First-principles data

RPBE//r2SCAN+rVV10 gives the reaction SiCl3* → SiCl2* + Cl* (further dissociation; following Si2Cl6 → SiCl3* + SiCl3*; the grafted Si is bonded to one N of the surface; SiCl3 = trichlorosilyl) on clean (0001) face of β-Si3N4 (1.50 nm² surface cell) (remark: not checked against measurements; the starting surface has a lower form) an activation energy of 0.57 eV.
r2SCAN+rVV10 predicts that the reaction Ga(CH3)3(g) → Ga(CH3)2* + CH3* (dissociative adsorption) at two atoms of one trimer (bare As and bare As) on (111)B-oriented InAs with a clean 2×2 surface (1.92 nm² surface cell) (remark: this method missed its lab check on barriers) has an activation barrier relative to the adsorbed state of 1.52 eV, a TS energy vs. separated reactants of 0.89 eV and an overall barrier height, largest energy difference between any state and a later, higher one of 1.52 eV.
RPBE//r2SCAN+rVV10 predicts that the reaction Mg(C5H5)2(g) + H* → MgC5H5* + C5H6(g) (exchange with a surface group; the molecule's C atom bonds to the surface group's H atom, and the rest of the molecule stays on the surface) at a surface N atom on H-covered InN(000-1) (H on three top atoms in four, 1.30 nm² cell) (remark: not checked against measurements; a lower path may exist; the saddle may be that of another motion) has an activation barrier relative to the adsorbed state of 1.16 eV, a TS energy vs. separated reactants of 1.45 eV, a reverse barrier height with respect to the products in their adsorbed state of 0.16 eV and an energetic span of the reaction path, desorption included (largest rise from any state to a later one) of 1.45 eV.
HSE06-D3(BJ)//r2SCAN+rVV10 with a ωB97M-V cluster correction gives the etch step (*O)3SiF + HF(g) + H2O(g) → (*O)2SiF2 + *OH + H2O(g) (HF breaking the Si-O back bond, with H2O as the proton's relay) on amorphous SiO2 with a free OH density of 1.4 nm⁻² (central Si with r(Si–F) = 1.58 Å and r(Si–O) = 1.63, 1.63, 1.65 Å before reaction, scissile bond 1.65 Å, A_cell = 1.45 nm²) (remark: r2SCAN+rVV10 missed its lab check on barriers; a barrierless path may exist; a lower path may exist; one patch of a glass that a learned potential made; one site of one small amorphous model; other bonds change too; the saddle covers only part of the step; the surface is metastable, as it has a lower form) an activation barrier relative to the adsorbed reactants of 1.03 eV, an ETS (relative to separated reactants) of 0.04 eV and an energy barrier for the back reaction from the adsorbed product complex of 2.56 eV.